Simulation summary

| Compound | Symmetry | Method | Remark | Result |
|---|---|---|---|---|
| Ca2FePdO6 | P21/c | DFT-r2SCAN | - | highest magnetic moment on any atom 2.91 μ_B; saturation magnetic polarisation Js 0.00 T; energy of the lowest non-ferromagnetic order relative to the ferromagnetic state -13 meV per magnetic atom |
| orthorhombic PrVO3 | - | DFT-r2SCAN | 4f moments left out | highest magnetic moment on any atom 1.43 μ_B; saturation magnetic polarisation Js 0.00 T |